formula, system, theory, computed smallest direct gap [eV]
Ge₃S₂Se₄, "two-dimensional crystal, in the Sn₃S₂Se₄ lattice", DFT-PBEsol, 0.443